Computed values

| Formula | Space group | Case | Theory | Result |
|---|---|---|---|---|
| TiAlC2 | P4/mmm | lattice fixed to that of HfAlC2 | r²SCAN+rVV10 | density of states within about 0.2 eV of the Fermi energy 0.547 states/eV per atom; mean Fermi speed 4.396 10⁵ m/s |
| TiAl3 | Pmmm | - | SCAN | density of states within about 0.2 eV of the Fermi energy 0.493 states/eV per atom |
| Cd2InN | P63/mmc | - | LDA | density of states within about 0.2 eV of the Fermi energy 0.464 states/eV per atom |
| V3Ni2 | I4/mmm | +2% uniaxial strain along [001] | LDA | density of states within about 0.2 eV of the Fermi energy 0.918 states/eV per atom |